gas-phase reaction Ti(OMe)4 → Ti(OMe)3 + OMe / a collision-limit estimate on ωB97M-V//PBE0-D3(BJ) (remark: not checked against measurements; unsure, as CCSD(T) disagrees) / upper-limit estimate of log10(k∞ / s⁻¹) at T = 200 °C -20.2 / upper-limit estimate of log10(k∞ / s⁻¹) at T = 300 °C -13.0 / upper-limit estimate of log10(k∞ / s⁻¹) at T = 400 °C -8.0
the gas-phase reaction ZnMe(hfac) → ZnMe + hfac, hfac: hexafluoroacetylacetonato / a collision-limit estimate on CCSD(T)//PBE0-D3(BJ) (remark: not checked against measurements) / upper-limit estimate of log10(k∞ / s⁻¹) at T = 200 °C -30.2 / upper-limit estimate of log10(k∞ / s⁻¹) at T = 300 °C -21.6 / upper-limit estimate of log10(k∞ / s⁻¹) at T = 400 °C -15.4
the gas-phase reaction Si2Cl6 → SiCl3 + SiCl3 / a collision-limit estimate on ωB97M(2)//PBE0-D3(BJ) (remark: not checked against measurements) / upper-limit estimate of log10(k∞ / s⁻¹) at T = 200 °C -16.1 / upper-limit estimate of log10(k∞ / s⁻¹) at T = 300 °C -9.8 / upper-limit estimate of log10(k∞ / s⁻¹) at T = 400 °C -5.4
gas-phase reaction LaCl2(NH2) → LaCl2 + NH2 / a collision-limit estimate on PBE0-D3(BJ) (remark: not checked against measurements) / upper-limit estimate of log10(k∞ / s⁻¹) at T = 200 °C -27.2 / upper-limit estimate of log10(k∞ / s⁻¹) at T = 300 °C -19.4 / upper-limit estimate of log10(k∞ / s⁻¹) at T = 400 °C -13.9
gas-phase reaction [Al(iPr)3]2 → 2 Al(iPr)3 / a collision-limit estimate on r2SCAN-D4//PBE0-D3(BJ) (remark: not checked against measurements; at the collision or kT/h limit) / upper-limit estimate of log10(k∞ / s⁻¹) at T = 200 °C 13.0
gas-phase reaction V(SH)4 → V(SH)3 + SH / a collision-limit estimate on r2SCAN-D4//PBE0-D3(BJ) (remark: not checked against measurements) / upper-limit estimate of log10(k∞ / s⁻¹) at T = 200 °C -12.4 / upper-limit estimate of log10(k∞ / s⁻¹) at T = 300 °C -7.1 / upper-limit estimate of log10(k∞ / s⁻¹) at T = 400 °C -3.3
the gas-phase reaction GeMe3(NH2) → GeMe2(NH2) + Me / a collision-limit estimate on r2SCAN-D4//PBE0-D3(BJ) (remark: not checked against measurements) / upper-limit estimate of log10(k∞ / s⁻¹) at T = 200 °C -14.5 / upper-limit estimate of log10(k∞ / s⁻¹) at T = 300 °C -8.8 / upper-limit estimate of log10(k∞ / s⁻¹) at T = 400 °C -4.8
gas-phase reaction MoO2F2 → MoOF2 + O / a collision-limit estimate on ωB97M-V//PBE0-D3(BJ) (remark: not checked against measurements) / upper-limit estimate of log10(k∞ / s⁻¹) at T = 200 °C -47.1 / upper-limit estimate of log10(k∞ / s⁻¹) at T = 300 °C -35.7 / upper-limit estimate of log10(k∞ / s⁻¹) at T = 400 °C -27.7
gas-phase reaction Se(OMe)2 → Se(OMe) + OMe / a collision-limit estimate on CCSD(T)//PBE0-D3(BJ) (remark: not checked against measurements) / upper-limit estimate of log10(k∞ / s⁻¹) at T = 200 °C -8.0 / upper-limit estimate of log10(k∞ / s⁻¹) at T = 300 °C -3.3 / upper-limit estimate of log10(k∞ / s⁻¹) at T = 400 °C -0.1
gas-phase reaction TeHMe → TeH + Me / a collision-limit estimate on PBE0-D3(BJ) (remark: not checked against measurements; spin-orbit coupling is treated only roughly) / upper-limit estimate of log10(k∞ / s⁻¹) at T = 200 °C -7.4 / upper-limit estimate of log10(k∞ / s⁻¹) at T = 300 °C -3.2 / upper-limit estimate of log10(k∞ / s⁻¹) at T = 400 °C -0.2
gas-phase reaction MnCp(CO)2(py) → MnCp(CO)2 + pyridine, py: pyridine / a collision-limit estimate on PBE0-D3(BJ) (remark: not checked against measurements; a ground state's spin is unsure) / upper-limit estimate of log10(k∞ / s⁻¹) at T = 200 °C 7.9 / upper-limit estimate of log10(k∞ / s⁻¹) at T = 300 °C 10.1 / upper-limit estimate of log10(k∞ / s⁻¹) at T = 400 °C 11.7
the gas-phase reaction [CdH2]2 → 2 CdH2 / a collision-limit estimate on CCSD(T)//PBE0-D3(BJ) (remark: not checked against measurements; the dimer is a loose pair) / upper-limit estimate of log10(k∞ / s⁻¹) at T = 200 °C 12.1 / upper-limit estimate of log10(k∞ / s⁻¹) at T = 300 °C 12.5 / upper-limit estimate of log10(k∞ / s⁻¹) at T = 400 °C 12.7
gas-phase reaction Mo(iPrCp)2H2 → Mo(iPrCp)H2 + iPrCp / a collision-limit estimate on PBE0-D3(BJ) (remark: not checked against measurements; a ground state's spin is unsure) / upper-limit estimate of log10(k∞ / s⁻¹) at T = 200 °C -29.0 / upper-limit estimate of log10(k∞ / s⁻¹) at T = 300 °C -19.7 / upper-limit estimate of log10(k∞ / s⁻¹) at T = 400 °C -13.2
gas-phase reaction WO(OiPr)4 → WO(OiPr)3 + OiPr / a collision-limit estimate on PBE0-D3(BJ) (remark: not checked against measurements) / upper-limit estimate of log10(k∞ / s⁻¹) at T = 200 °C -18.8 / upper-limit estimate of log10(k∞ / s⁻¹) at T = 300 °C -11.8 / upper-limit estimate of log10(k∞ / s⁻¹) at T = 400 °C -6.9
gas-phase reaction HfBr(OMe)3 → Hf(OMe)3 + Br / a collision-limit estimate on ωB97M(2)//PBE0-D3(BJ) (remark: not checked against measurements) / upper-limit estimate of log10(k∞ / s⁻¹) at T = 200 °C -31.3 / upper-limit estimate of log10(k∞ / s⁻¹) at T = 300 °C -22.5 / upper-limit estimate of log10(k∞ / s⁻¹) at T = 400 °C -16.4
gas-phase reaction InEtCl2 → InEtCl + Cl / a collision-limit estimate on PBE0-D3(BJ) (remark: not checked against measurements) / upper-limit estimate of log10(k∞ / s⁻¹) at T = 200 °C -23.9 / upper-limit estimate of log10(k∞ / s⁻¹) at T = 300 °C -16.7 / upper-limit estimate of log10(k∞ / s⁻¹) at T = 400 °C -11.6